DFT results

Compound	Symmetry	Method	Result
RbK₄CuO₂Te	#123	MACE-MPA-0 (machine-learned potential)	elastic constant C44 4.06 GPa; Poisson's ratio (Hill average) 0.324; longitudinal speed of sound in a polycrystal 3.398 km/s; transverse speed of sound in a polycrystal 1.736 km/s; elastic Debye temperature 185.6 K
TiIrAl	#189	MACE-MPA-0 (machine-learned potential)	elastic constant C44 73.17 GPa; Poisson's ratio (Hill average) 0.318; longitudinal speed of sound in a polycrystal 5.150 km/s; transverse speed of sound in a polycrystal 2.659 km/s; elastic Debye temperature 357.0 K
BaN2	I4/mmm	PET-OMAD-S (machine-learned potential)	elastic constant C44 5.68 GPa; Poisson's ratio (Hill average) 0.352
Co₂In₃	#164	PET-OMat-S (machine-learned potential)	elastic constant C44 47.74 GPa; Poisson's ratio (Hill average) 0.291; longitudinal speed of sound in a polycrystal 4.322 km/s; transverse speed of sound in a polycrystal 2.348 km/s; elastic Debye temperature 297.9 K
Pd₄NiAu	#123	MACE-MPA-0 (machine-learned potential)	elastic constant C44 75.45 GPa; Poisson's ratio (Hill average) 0.352; longitudinal speed of sound in a polycrystal 4.179 km/s; transverse speed of sound in a polycrystal 1.999 km/s; elastic Debye temperature 270.4 K
HfLiZn	#187	PET-OMat-S (machine-learned potential)	elastic constant C44 26.59 GPa; Poisson's ratio (Hill average) 0.258; longitudinal speed of sound in a polycrystal 3.819 km/s; transverse speed of sound in a polycrystal 2.180 km/s; elastic Debye temperature 280.5 K
ScTaO4	I-4m2	MACE-MPA-0 (machine-learned potential)	elastic constant C44 40.73 GPa; Poisson's ratio (Hill average) 0.349; longitudinal speed of sound in a polycrystal 6.346 km/s; transverse speed of sound in a polycrystal 3.058 km/s; elastic Debye temperature 429.7 K
Lu₂SbTe	#160	PET-MAD-S 1.6 (machine-learned potential)	elastic constant C44 51.84 GPa; Poisson's ratio (Hill average) 0.256; longitudinal speed of sound in a polycrystal 3.616 km/s; transverse speed of sound in a polycrystal 2.072 km/s; elastic Debye temperature 226.5 K
HgZnSe₂	#115	Stillinger-Weber (force field)	elastic constant C44 23.33 GPa; Poisson's ratio (Hill average) 0.331; longitudinal speed of sound in a polycrystal 3.546 km/s; transverse speed of sound in a polycrystal 1.781 km/s; elastic Debye temperature 202.6 K
Mg₃IrAu₂	#123	MACE-MPA-0 (machine-learned potential)	elastic constant C44 58.43 GPa; Poisson's ratio (Hill average) 0.333; longitudinal speed of sound in a polycrystal 3.614 km/s; transverse speed of sound in a polycrystal 1.810 km/s; elastic Debye temperature 235.7 K
Li3YAs2	P-3m1	PET-MAD-S 1.6 (machine-learned potential)	elastic constant C44 45.27 GPa; Poisson's ratio (Hill average) 0.189; longitudinal speed of sound in a polycrystal 5.271 km/s; transverse speed of sound in a polycrystal 3.264 km/s; elastic Debye temperature 412.9 K
CaPtAu₂	#123	MACE-MPA-0 (machine-learned potential)	elastic constant C44 36.04 GPa; Poisson's ratio (Hill average) 0.379; longitudinal speed of sound in a polycrystal 3.289 km/s; transverse speed of sound in a polycrystal 1.452 km/s; elastic Debye temperature 183.4 K